First-principles data

HSE06 hybrid DFT run on Tl2Li2SeS3 (space group C2, No. 5) finished: calculated band gap = 1.96 eV
HSE06 hybrid DFT run on Ba2C2At (space group C2/c) finished: calculated band gap = 0.00 eV
HSE06 hybrid DFT run on Zn2Fe2OTe3 (space group P-4m2) finished: calculated band gap = 1.37 eV
HSE06 hybrid DFT run on C11H11BF2O3S (space group P-1, No. 2) finished: calculated band gap = 3.00 eV
HSE06 hybrid DFT run on FeCaGe (space group P4/nmm, No. 129) finished: calculated band gap = 0.44 eV
r2SCAN+rVV10 run on SnTl4Se4 (space group P2_1/c, No. 14) finished: calculated band gap = 1.35 eV; vs expt.: band gap = 1.5 eV
HSE06 hybrid DFT run on BiPrCs2S4 (space group P2/m, No. 10) (remark: 4f levels left out) finished: calculated band gap = 2.60 eV
r2SCAN meta-GGA run on Ga2Pt2ZrSr (space group P-3m1, No. 164) finished: calculated band gap = 0.00 eV
r2SCAN+U run on NbMnCd2O6 (space group C2/m, No. 12) finished: calculated band gap = 1.29 eV
r2SCAN+rVV10 run on C4H12AlN (space group P2_1/c, No. 14) finished: calculated band gap = 5.56 eV
r2SCAN meta-GGA run on CdNiTh (space group Cmcm, No. 63) finished: calculated band gap = 0.00 eV
HSE06 hybrid DFT run on TbBr3 (space group P6_3/mmc, No. 194) (remark: 4f levels left out) finished: calculated band gap = 3.64 eV
r2SCAN+U run on Pu2Ce3O9 (space group I-4m2, No. 119) finished: calculated band gap = 0.00 eV
HSE06 hybrid DFT run on SrNaKBr4 (space group Imma, No. 74) finished: calculated band gap = 5.24 eV
HSE06 hybrid DFT run on In3ScF6 (space group Fmmm, No. 69) finished: calculated band gap = 2.04 eV
HSE06 hybrid DFT run on RbFeCoAs2 (space group I-4m2) finished: calculated band gap = 0.17 eV
HSE06 hybrid DFT run on AuTlH2Cl8 (space group P-1, No. 2) finished: calculated band gap = 2.88 eV
HSE06 hybrid DFT run on OsKOBr4 (space group C2/m, No. 12) finished: calculated band gap = 0.34 eV
HSE06 hybrid DFT run on Cu2CsAtCl2 (space group P2_1/m, No. 11) finished: calculated band gap = 3.03 eV
HSE06 hybrid DFT run on HfMgF6 (space group Fm-3m, No. 225) finished: calculated band gap = 9.73 eV
r2SCAN meta-GGA run on SrCu3Rh4O12 (space group Im-3) finished: calculated band gap = 0.00 eV
HSE06 hybrid DFT run on Li(NH3)BH4 (space group Pnma) finished: calculated band gap = 7.38 eV
HSE06 hybrid DFT run on UCs2I4Cl2 (space group C2/m, No. 12) finished: calculated band gap = 2.55 eV
HSE06 hybrid DFT run on Y3PTe2 (space group P-3m1, No. 164) finished: calculated band gap = 0.00 eV